Simulation summary

Calculations on an O atom (bonded to 1 In and 3 Zn; 2.97 Å from the defect) at interstitial H (charge +1; as a hydroxyl; nearest metals Zn at 2.4 Å, Ga at 2.5 Å, Zn at 2.6 Å, Zn at 2.8 Å and Zn at 2.9 Å) in amorphous oxide with a metal composition of In:Ga:Zn = 1:3:6 with r²SCAN (remark: not checked against measurements; a learned potential made the glass; without the cell's charged background, about 0.2 eV higher per unit of positive charge; with the core hole its sign may differ) yield an initial-state O 1s binding-energy shift (relative to its element's mean in the defect-free film) of 0.10 eV and an initial-state O 1s binding-energy shift (relative to the same atom without the defect) of 0.06 eV.
With PBEsol ΔSCF on r²SCAN+rVV10 geometries, we obtain for a surface Si atom (bonded to 3 Si, and to Ru of the adsorbate; 1.4 Å below the adsorbate-free surface's top heavy atom) beside reacted RuO4 (split into O2Ru (on Si) and 2 × O (on Si)) on H/Si(100)-(2×1) (1 ML, one H per dimer atom) (coverage 0.85 per nm²) (remark: its lab check passed, but had no case like this; other products may be lower) a core-level Si 2p3/2 binding energy (from the vacuum level of the adsorbate-free surface, calibrated to one measured line) of 103.61 eV and a core-level Si 2p3/2 binding-energy shift (relative to the substrate's own line) of -0.38 eV.
Calculations on an In atom (neighbours O at 2.11, 2.15, 2.17, 2.23 and 2.25 Å; H at 1.93 Å; nearest metal In at 3.09 Å; 1.93 Å from the defect) at an O vacancy holding one H (charge +1; as H on metal; the missing O was bonded to 2 In and 2 Ga; nearest metals Ga at 2.1 Å, In at 2.2 Å, In at 2.2 Å, Ga at 2.4 Å and In at 3.5 Å) in amorphous oxide with a metal composition of In:Ga:Zn = 3:2:1 with HSE06 on r²SCAN geometries (remark: such values missed their lab check, which had only other elements; a learned potential made the glass) yield a quadrupole coupling C_Q of ¹¹⁵In of 83 MHz and a field-gradient asymmetry η of 0.85.
With r²SCAN+rVV10, we obtain for polar orthorhombic (Pca21) HfO2 with Gd on 12.5% of the cation sites and compensating vacancies on 3.12% of the O sites (stress-free, one quasi-random Hf28Gd4O62 cell, uniform polarization reversal with the polar and spacer layers swapping roles) (remark: not checked against measurements) a switching barrier of 50.8 meV per formula unit, an energy of the reversed state relative to the start, with the dopants left in place of 44.9 meV per formula unit and a spontaneous polarization (half the charge switched along c) of 42.9 μC/cm².
With optB88-vdW//rev-vdW-DF2, we obtain for *CH<sub>3</sub>CHCH → *CH<sub>3</sub>CHC + *H on theta-CuAl<sub>2</sub>(001) (Al-terminated) (remark: the same calculation in rev-vdW-DF2 missed its lab check) an activation barrier from the adsorbed reactant of 1.16 eV.
Calculations on SiI3N(CH3)2 adsorbed on Si-terminated ZrSi2(021) (axes c < a < b) with optB88-vdW//rev-vdW-DF2 (remark: the same calculation in rev-vdW-DF2 missed its lab check on binding energies; some starts fell apart, so it may be short-lived) yield a harmonic free energy of adsorption at 10 Pa (200 °C) of 0.30 eV, a harmonic free energy of adsorption at 10 Pa (300 °C) of 0.59 eV and a harmonic free energy of adsorption at 10 Pa (400 °C) of 0.87 eV.
Calculations on a gain peak (mostly the antisymmetric deformation of CH3 bonded to Si) in the infrared difference spectrum (after less before, reacting groups only, field normal to the surface, 20 cm-1 line width) of the step N-H* + SiMe3Cl → N-SiMe3* + HCl on β-Si<sub>3</sub>N<sub>4</sub>(0001) with 6.0 NH<sub>2</sub>/nm² and 6.0 NH/nm² (1.5 nm² cell) with r²SCAN+rVV10 (remark: not checked against measurements; the product may have lower forms) yield an infrared intensity gained (per cell, as that of one line of the same height) of 4.6 km/mol.
With LAK on r²SCAN geometries, we obtain for an In atom (with a share of the trapped electrons; neighbours O at 2.17, 2.25, 2.26 and 2.33 Å; nearest metal In at 3.12 Å; 1.92 Å from the defect) at an O vacancy (charge 0; the missing O was bonded to 3 In; nearest metals In at 1.9 Å, In at 2.4 Å, In at 3.1 Å, In at 3.7 Å and In at 3.8 Å) in In<sub>2</sub>O<sub>3</sub> with an amorphous structure (remark: such values missed their lab check, which had only other elements; a learned potential made the glass; the structure isn't a minimum in HSE06; it may ionize in a larger cell; includes a lasting rearrangement of the glass) a quadrupole coupling C_Q of ¹¹⁵In of 170 MHz and a field-gradient asymmetry η of 0.81.
With CCSD(T)//ωB97X-D3(BJ), we obtain for Mn(CO)<sub>2</sub> → Mn(CO) + CO (gas phase) (remark: not checked against measurements; some of this molecule's thresholds have a large triples correction; spin-contaminated; a ligand is only loosely held, with no true bond) a bond dissociation energy at 0 K of 0.19 eV.
Calculations on gaseous AlH(SiMe3) (name: hydrido(trimethylsilyl)aluminium) with binary-encounter-Bethe (BEB) theory on Hartree-Fock orbitals with an ωB97M-V threshold (remark: not checked against measurements) yield a total electron-impact ionization cross section at 8 eV of 0.434 Å², a total electron-impact ionization cross section at 10 eV of 1.10 Å², a total electron-impact ionization cross section at 12 eV of 2.03 Å², a total electron-impact ionization cross section at 15 eV of 3.84 Å², a total electron-impact ionization cross section at 20 eV of 7.86 Å² and a total electron-impact ionization cross section at 30 eV of 12.9 Å².
With HISS, we obtain for near-interface V_N, Si<sub>3</sub>N<sub>4</sub> on the polar faces of Al<sub>0.25</sub>Ga<sub>0.75</sub>N (5.3 Å into the amorphous Si3N4 from interface 2, the N face, (000-1), of Al0.25Ga0.75N against Si3N4, at a site bonded to 3 Si) (remark: one site in one model; a metastable level in HSE06; includes a wider rearrangement of the stack; the same calculation in HSE06 missed its lab check) a transition level above valence band of Al0.25Ga0.75N (+2/+1) of 2.30 eV.
With ωB97M-V with measured sublimation enthalpies, we obtain for the reaction Ru(cod)(CO)3(g) + 4 N2H4(g) → Ru(s) + 8 HCN(g) + 3 CO(g) + 10 H2(g) (cod: 1,5-cyclooctadiene) (remark: this method missed its lab check) a reaction enthalpy at 298 K of 8.11 eV.